crystal  space group  case  theory  result  experiment
Al4MnY  F-43m, No. 216  double counting: fixed, bands: pbesol, kelvin: 600  PBEsol+DMFT at 600 K with a fixed double counting  proportion of states on the magnetic ions at the poorer edge of the DMFT band gap, defined as 0 if the gap is absent or set by a broad band 0.00 %; average long-lived magnetic moment of the Mn atoms from DMFT 3.56 Bohr magnetons  -
ullmannite-type IrSbSe  -  -  G0W0 with spin-orbit coupling  computed VBM–CBM gap 1.6 eV  -
Fe3MnN4  I-42m, No. 121  (102) slab  r²SCAN  workfunction 4.5 eV  -
Mo2N5Y  Pbcn, No. 60  -  r²SCAN  crystal density 4.30 g/cc; energy relative to competing phases 153 meV per atom; atomisation energy per atom 5.62 eV per atom  -
bismuth oxide  Cm, No. 8  -  r²SCAN  formation energy from the elements -1.2 eV per atom  Bi2O3 (P21/c): formation enthalpy -573.9 kJ/mol
Hf3N3O3Tm  I2_13, No. 199  -  r²SCAN  shear modulus 95 GPa; tensile modulus 247 GPa  -
FeCoGe2  Cmmm  -  r²SCAN  volume per atom 14 A^3/atom  -
Fe4In2NaO12Sb  Pmma, No. 51  -  r2SCAN+U  bulk modulus 169 GPa  -